Simulation summary

[r2SCAN] cubic Mo3Al [No. 223], Cr3Si-type, uniaxial tension along [100], other stress components relaxed (remark: past the first instability in r2SCAN): d_min(Mo–Mo) at peak stress (neighbor pairs of the unstrained lattice) = 2.31 Å, max. Mo-Mo interatomic distance at max. stress (zero-strain neighbor list) = 3.15 Å, minimum Mo–Al distance at maximum stress among atoms that are neighbors in the unstrained crystal = 2.66 Å, longest Mo-Al distance at maximum stress among pairs that are neighbours in the undeformed lattice = 3.36 Å